Simulation summary

Calculations on tetragonal LuLiSn2 in P4/nmm, No. 129 with r2SCAN yield a bulk elastic modulus of 53 GPa.
With HSE06+D3, we obtain for trigonal AlPGeS in P3m1, No. 156 (on the lattice of AlPSiS) a bulk elastic modulus of 37 GPa.
With SevenNet-0 (machine-learned potential), we obtain for tetragonal VNi5As in P4/mmm, No. 123 a bulk elastic modulus of 194 GPa.
With MACE-MPA-0 (machine-learned potential), we obtain for rhombohedral Ba3ZnS4 in R-3c, No. 167 a bulk elastic modulus of 37 GPa.
Calculations on rhombohedral Pt2Cu2Al in R-3m, No. 166 with r2SCAN yield a bulk elastic modulus of 190 GPa.
Calculations on monoclinic FrK2AgAu2Sb2 in C2/m, No. 12 with PBEsol yield a bulk elastic modulus of 22 GPa.
With MACE-MPA-0 (machine-learned potential), we obtain for hexagonal LaAlBi2 in P6/mmm, No. 191 a bulk elastic modulus of 48 GPa.
Calculations on Sr2Zn3Al in P-6m2 with PET-OMAD-S (machine-learned potential) yield a bulk elastic modulus of 36 GPa.
Calculations on tetragonal Sr4CaCu in P4/mmm, No. 123 with PBEsol yield a bulk elastic modulus of 17 GPa.
With rev-vdW-DF2, we obtain for GeAs4S7 in P-3m1 a bulk elastic modulus of 44 GPa.
With MACE-MPA-0 (machine-learned potential), we obtain for tetragonal Ti2AuAg in I4/mmm, No. 139 a bulk elastic modulus of 125 GPa.
Calculations on tetragonal MnPtPd2 in P4/mmm, No. 123 with PBEsol yield a bulk elastic modulus of 203 GPa.
With MACE-MPA-0 (machine-learned potential), we obtain for rhombohedral Ca2AgPt3 in R-3m, No. 166 a bulk elastic modulus of 99 GPa.
With MACE-MPA-0 (machine-learned potential), we obtain for ZrMn2Ga3 in P4/mmm (remark: doubtful: it relaxed to a cell whose proportions differ from the given one's by over 8%) a bulk elastic modulus of 89 GPa.
Calculations on cubic Zr3TaC4 in Pm-3m, No. 221 with PBEsol yield a bulk elastic modulus of 263 GPa.
With PBEsol, we obtain for Sc2BiSbO8 in Cmmm a bulk elastic modulus of 172 GPa.
Calculations on triclinic Fr5BrClI3 in P-1, No. 2 (P1 order with 42% unlike pairs) with PET-MAD-S 1.6 (machine-learned potential) yield a bulk elastic modulus of 9 GPa.
Calculations on tetragonal Au2CuIn in I4/mmm, No. 139 with PET-OMAD-S (machine-learned potential) yield a bulk elastic modulus of 123 GPa.
Calculations on tetragonal Sr4Al5La in P4/mmm, No. 123 with MACE-MPA-0 (machine-learned potential) yield a bulk elastic modulus of 32 GPa.
With HSE06, we obtain for tetragonal Hf2Cu2GeSiSb2 in P-4m2, No. 115 a bulk elastic modulus of 108 GPa.
With PBEsol, we obtain for cubic CrRuFeAl in F-43m, No. 216 a bulk elastic modulus of 241 GPa.
With SevenNet-0 (machine-learned potential), we obtain for tetragonal CsRb2IrO4 in I-4m2, No. 119 a bulk elastic modulus of 26 GPa.
Calculations on orthorhombic HgRu2P in Cmcm, No. 63 with MACE-MPA-0 (machine-learned potential) (remark: doubtful: it relaxed to a cell whose proportions differ from the given one's by over 8%) yield a bulk elastic modulus of 139 GPa.
With PBEsol, we obtain for Sr2BiNbO6 in C2/m a bulk elastic modulus of 135 GPa.